First-principles data

Calculations on a Zn atom (bonded to 4 O; to 5 O without the defect; 3.89 Å from the defect) at interstitial H (charge -1; as a hydroxyl; nearest metals In at 2.6 Å, In at 2.6 Å, In at 2.6 Å, Ga at 2.7 Å and Zn at 2.9 Å) in amorphous In-Ga-Zn oxide (In:Ga:Zn = 5:1:6) with LAK on r2SCAN geometries (remark: such values missed their lab check; a learned potential made the glass; it may ionize in a larger cell; metals trap two of the electrons, and in HSE06 such forms are almost never as stable as charge +1; includes a lasting rearrangement of the glass; the sign means little, as η is near 1) yield a ⁶⁷Zn quadrupolar coupling constant C_Q of -15.7 MHz. Calculations on the gas-phase protolysis Pt(CH3)(NH2)(cod) + NH3 → Pt(NH2)2(cod) + CH4 (cod: 1,5-cyclooctadiene) with transition-state theory with Eckart tunneling on ωB97M-V//ωB97X-D3(BJ) (remark: this method missed its lab check on rates) yield a log10 of the fraction of collisions leading to reaction at 100 °C (high-pressure limit) of -30.7, a log10 of the fraction of collisions leading to reaction at 200 °C (high-pressure limit) of -25.6, a log10 of the fraction of collisions leading to reaction at 300 °C (high-pressure limit) of -22.0 and a log10 of the fraction of collisions leading to reaction at 400 °C (high-pressure limit) of -19.5. With rev-vdW-DF2, we obtain for an antiparallel bilayer with MgBr2 over ZrSe2 in the intermediate stacking half-way from AbC AcB to AbC BaC (site order bottom to top, uppercase = anion, coherently strained layers) (remark: not checked against measurements; sensitive to the choice of valence shells) a stacking energy with respect to AbC AcB of 16.69 meV per unit cell and a d_int (distance between the layers' facing atomic planes) of 3.294 Å. With HSE06 (partly with r2SCAN force constants) + T-matrix and Boltzmann transport, we obtain for Mn at a substitutional site (Mn_Ge) in Ge-I (uncharged, 3 unpaired e⁻) (remark: the same calculation in r2SCAN missed its lab check; leaves out scattering by the defect's spin or reorientation; from a small supercell, whose images affect the defect strongly) a lattice contribution to the thermal conductivity at 300 K with 1 × 10¹⁷ defects per cm³ of 66.2 W/(m·K), a phonon heat conductivity for 1 × 10¹⁸ defects per cubic centimetre at 300 K of 64.3 W/(m·K), a lattice thermal conductivity at 300 K for a defect concentration of 1 × 10¹⁹ cm⁻³ of 53.8 W/(m·K), a lattice thermal conductivity at 300 K for a defect concentration of 1 × 10²⁰ cm⁻³ of 30.8 W/(m·K) and a lattice thermal conductivity at 300 K for a defect concentration of 1 × 10²¹ cm⁻³ of 11.2 W/(m·K). Calculations on Ti substituting for Si at the (114)[1-10] symmetric tilt grain boundary in C11b MoSi2 (substituting on the most open Si site, one solute atom per 0.81 nm²) with r2SCAN (remark: not checked against measurements) yield a ΔE_seg from a substitutional site in bulk MoSi2 (negative = attractive) of -1.49 eV. Calculations on H transfer to the surface (C2H5* → CH3CH* + H*) on the Al-terminated Al3Ti(110) slab with a preadsorbed C layer of 10.7 atoms nm⁻² (simulation cell of 1.4 nm² in the surface plane) with harmonic transition-state theory on optB88-vdW//rev-vdW-DF2 (remark: the same calculation in rev-vdW-DF2 missed its lab check on clean surfaces' barriers; the surface itself rearranges; the layer rearranges into a lower form than its reference; the layer has a lower arrangement that the search missed; the barrier may be too high, as the path starts above the reactants' lowest state; counts from the reactant's rearranged layer; the top may be too high, as its layer is in a higher form than the reactant's; may include a further rebuilding of the surface) yield a log10 k_fwd (s⁻¹) at 200 °C of -6.0, a log10 k_fwd (s⁻¹) at 300 °C of -2.8 and a log10 k_fwd (s⁻¹) at 400 °C of -0.5. With PBEsol on HSE06 geometries, we obtain for the Hf–Be complex (Hf_Ga–Be_Ga) in beta-Ga2O3 (C2/m) (charge +1, spin 1/2, on the Ga site with 4 O at a mean 1.84 Å and the Ga site with 6 O at a mean 2.00 Å, about C1 symmetry, nucleus: Ga with 6 O at 1.92 to 2.11 Å, 2.11 Å from the atom with the most spin) (remark: the isotropic part lacks core polarization) a ⁶⁹Ga isotropic hyperfine coupling of -50.2 MHz and a b(⁶⁹Ga) (axial hf term, A∥ = a + 2b) of -0.90 MHz. With HSE06 on r2SCAN geometries, we obtain for a Zn atom (bonded to 4 O at 1.92 to 2.07 Å) in gallium zinc oxide (amorphous, 2 Ga per 1 Zn) (defect-free quenched configuration #4) (remark: such values missed their lab check; a learned potential made the glass) a ⁶⁷Zn quadrupolar coupling constant C_Q of 23.7 MHz.